DFT results

Compound	Space group	System	Functional	net spin moment [μB/atom]
NiO (nickel oxide)	#225	(111)-layered antiferromagnetic order	r²SCAN	0.00